First-principles data

We ran ωB97X-D3(BJ) on the gas-phase adduct of Nb(CH3)3Cl2 with HCOOH preceding protonolysis to Nb(HCOO)(CH3)3Cl and HCl (spin singlet) and found that its H-Cl distance (bond that the reaction forms) is 2.14 Å and its H-Cl Mayer bond order (bond that the reaction forms) is 0.13.
We ran B3LYP-D4/C-PCM on the aqueous cleavage of the Sn-O bond of Sn(OH)3-OSn(OH)3 (a cluster model of SnO2) by H2O2 (keeping its O-O bond) (3 further explicit waters, etchant at 1 mol/L, a path on which the metal first binds the new group) (remark: this method missed its lab check; the metal has fewer neighbors than in many solids, so may react far more easily than its film; the metal may hold too few waters; ωB97M-V's barriers on metals are below measured ones; forms with a further bridge, which can be much lower, were left out) and found that its Gibbs energy rise at 25 °C (between the two points that set ωB97M-V's barrier) is 34.2 kJ/mol.
We ran harmonic transition-state theory on r2SCAN+rVV10//rev-vdW-DF2 on AlH(CH3)* dissociation to Al(CH3)* + H* on the RuAl(110) surface exposing both Al and Ru (remark: the same calculation in rev-vdW-DF2 missed its lab check on barriers; the slab's lower magnetic state isn't used) and found that its log10 of the forward rate constant in s⁻¹ (200 °C) is 12.3, its log10 of the forward rate constant in s⁻¹ (300 °C) is 12.5 and its log10 of the forward rate constant in s⁻¹ (400 °C) is 12.6.
We ran LAK with a full core hole on r2SCAN geometries on an O atom (neighbours Ga at 1.88 Å (which has 4 O), Zn at 2.01 Å (4 O), Zn at 2.02 Å (4 O), Zn at 2.14 Å (4 O)) in reduced-density amorphous InGaZnO4 (ρ = 5.24 g cm⁻³) (defect-free, melt-quenched sample 8, broadened by 1 eV, energy scale aligned to the experimental peak of ZnO) (remark: not checked against measurements; a learned potential made the glass) and found that its peak cross-section of the O K-edge absorption (1st of 2 peaks) is 1.22 Mb and its peak cross-section of the O K-edge absorption (2nd of 2 peaks) is 0.42 Mb.